DFT results

Formula & Symmetry & Theory & Result \\
\hline
LaAu9Bi2 & R-3m & r2SCAN & unscreened plasma energy of free electrons 3.16 eV; least unscreened plasma energy over polarisations 2.84 eV; lowest plasmon 11.01 eV; sunlight absorbed by an opaque piece 41 %; daylight through a 10 nm film 23 %; width of hyperbolic range 0.00 eV \\
CuNbHf & #129 & r2SCAN & unscreened plasma energy of free electrons 5.29 eV; least unscreened plasma energy over polarisations 3.56 eV; lowest plasmon 12.10 eV; sunlight absorbed by an opaque piece 41 %; daylight through a 10 nm film 19 %; width of hyperbolic range 0.00 eV \\
CuY$_{4}$PSe$_{2}$ & #10 & r2SCAN & unscreened plasma energy of free electrons 2.63 eV; least unscreened plasma energy over polarisations 2.20 eV; lowest plasmon 15.85 eV; sunlight absorbed by an opaque piece 57 %; daylight through a 10 nm film 59 %; width of hyperbolic range 0.00 eV \\
TiMnRhIr & F-43m & r2SCAN & unscreened plasma energy of free electrons 2.82 eV; lowest plasmon 10.47 eV; sunlight absorbed by an opaque piece 42 %; daylight through a 10 nm film 16 %; mean interband ε2 from 800 to 2500 nm 39 \\
Co$_{2}$MoNb$_{3}$ & #42 & r2SCAN & unscreened plasma energy of free electrons 3.35 eV; least unscreened plasma energy over polarisations 3.19 eV; lowest plasmon 10.43 eV; plasmonic quality −ε1/ε2 at 633 nm 0.13; sunlight absorbed by an opaque piece 35 %; daylight through a 10 nm film 14 % \\
Al$_{4}$Ga$_{3}$Ta$_{2}$ & #12 & r2SCAN & unscreened plasma energy of free electrons 3.14 eV; least unscreened plasma energy over polarisations 2.81 eV; lowest plasmon 17.34 eV; sunlight absorbed by an opaque piece 46 %; daylight through a 10 nm film 14 %; width of hyperbolic range 0.00 eV \\
Sc5IrAg4 & P4/mmm & r2SCAN & unscreened plasma energy of free electrons 4.92 eV; least unscreened plasma energy over polarisations 4.32 eV; lowest plasmon 11.45 eV; plasmonic quality −ε1/ε2 at 633 nm 0.39; sunlight absorbed by an opaque piece 41 %; daylight through a 10 nm film 52 % \\
monoclinic Pt$_{3}$Si & - & r2SCAN & unscreened plasma energy of free electrons 2.38 eV; least unscreened plasma energy over polarisations 2.03 eV; lowest plasmon 18.81 eV; sunlight absorbed by an opaque piece 43 %; daylight through a 10 nm film 18 %; width of hyperbolic range 0.00 eV \\
Pd$_{3}$Te$_{4}$ & #166 & r2SCAN+rVV10 & unscreened plasma energy of free electrons 5.08 eV; least unscreened plasma energy over polarisations 3.95 eV; lowest plasmon 17.28 eV; plasmonic quality −ε1/ε2 at 633 nm 1.1; sunlight absorbed by an opaque piece 27 %; daylight through a 10 nm film 26 % \\
CaAg4Ge2 & Cmmm & r2SCAN & unscreened plasma energy of free electrons 5.94 eV; least unscreened plasma energy over polarisations 5.16 eV; lowest plasmon 11.08 eV; plasmonic quality −ε1/ε2 at 633 nm 0.55; sunlight absorbed by an opaque piece 37 %; daylight through a 10 nm film 36 % \\
Y4GePS2 & P2/m & r2SCAN & unscreened plasma energy of free electrons 3.88 eV; lowest plasmon 16.64 eV; sunlight absorbed by an opaque piece 63 %; daylight through a 10 nm film 51 %; width of hyperbolic range 0.00 eV; mean interband ε2 from 800 to 2500 nm 3.1 \\
AgTiHf$_{2}$ & #123 & r2SCAN & unscreened plasma energy of free electrons 3.19 eV; least unscreened plasma energy over polarisations 2.57 eV; lowest plasmon 14.42 eV; plasmonic quality −ε1/ε2 at 633 nm 0.41; sunlight absorbed by an opaque piece 39 %; daylight through a 10 nm film 21 % \\
ZnPtCa & #189 & r2SCAN & unscreened plasma energy of free electrons 4.43 eV; least unscreened plasma energy over polarisations 4.34 eV; lowest plasmon 8.03 eV; plasmonic quality −ε1/ε2 at 633 nm 0.62; sunlight absorbed by an opaque piece 38 %; daylight through a 10 nm film 32 % \\
Sn$_{4}$Ag$_{4}$Sc$_{3}$ & #71 & r2SCAN & unscreened plasma energy of free electrons 2.87 eV; least unscreened plasma energy over polarisations 2.00 eV; lowest plasmon 12.29 eV; sunlight absorbed by an opaque piece 47 %; daylight through a 10 nm film 19 %; width of hyperbolic range 0.00 eV \\
Ga$_{16}$Ni$_{7}$Hf$_{6}$ & #225 & r2SCAN & unscreened plasma energy of free electrons 2.74 eV; lowest plasmon 16.82 eV; sunlight absorbed by an opaque piece 43 %; daylight through a 10 nm film 18 %; mean interband ε2 from 800 to 2500 nm 34 \\
Zr$_{4}$O & #148 & r2SCAN & unscreened plasma energy of free electrons 1.71 eV; least unscreened plasma energy over polarisations 1.58 eV; lowest plasmon 9.59 eV; sunlight absorbed by an opaque piece 42 %; daylight through a 10 nm film 20 %; width of hyperbolic range 0.00 eV \\
Li8Zn2Ge3 & R-3c & r2SCAN & unscreened plasma energy of free electrons 2.64 eV; least unscreened plasma energy over polarisations 1.40 eV; lowest plasmon 0.89 eV; width of clear window above plasmon 0.00 eV; sunlight absorbed by an opaque piece 57 %; daylight through a 10 nm film 21 % \\
BiZr$_{4}$Sb & #107 & r2SCAN & unscreened plasma energy of free electrons 3.52 eV; least unscreened plasma energy over polarisations 2.38 eV; lowest plasmon 16.91 eV; plasmonic quality −ε1/ε2 at 633 nm 0.12; sunlight absorbed by an opaque piece 46 %; daylight through a 10 nm film 33 % \\
SnAuSr$_{2}$ & #123 & r2SCAN & unscreened plasma energy of free electrons 3.93 eV; least unscreened plasma energy over polarisations 2.97 eV; lowest plasmon 2.26 eV; width of clear window above plasmon 0.00 eV; plasmonic quality −ε1/ε2 at 633 nm 0.71; sunlight absorbed by an opaque piece 41 % \\
CuPtFe$_{2}$ & #65 & r2SCAN & unscreened plasma energy of free electrons 6.31 eV; least unscreened plasma energy over polarisations 6.23 eV; plasmonic quality −ε1/ε2 at 633 nm 0.27; sunlight absorbed by an opaque piece 36 %; daylight through a 10 nm film 23 %; width of hyperbolic range 0.00 eV \\
K$_{3}$SrB$_{2}$O$_{6}$ & #164 & r2SCAN & unscreened plasma energy of free electrons 0.99 eV; least unscreened plasma energy over polarisations 0.17 eV; lowest plasmon 0.64 eV; interband onset 0.96 eV; width of clear window above plasmon 0.32 eV; sunlight absorbed by an opaque piece 93 % \\
MgAgGa & Pmma & r2SCAN & unscreened plasma energy of free electrons 7.57 eV; least unscreened plasma energy over polarisations 6.25 eV; lowest plasmon 11.16 eV; plasmonic quality −ε1/ε2 at 633 nm 0.72; sunlight absorbed by an opaque piece 20 %; daylight through a 10 nm film 15 % \\
Be$_{5}$Hf & #191 & r2SCAN & unscreened plasma energy of free electrons 3.85 eV; lowest plasmon 18.70 eV; sunlight absorbed by an opaque piece 47 %; daylight through a 10 nm film 25 %; width of hyperbolic range 0.00 eV; mean interband ε2 from 800 to 2500 nm 27 \\
Zr5Si2Bi & I4/mcm & r2SCAN & unscreened plasma energy of free electrons 2.41 eV; least unscreened plasma energy over polarisations 2.30 eV; lowest plasmon 17.08 eV; sunlight absorbed by an opaque piece 49 %; daylight through a 10 nm film 29 %; width of hyperbolic range 0.00 eV \\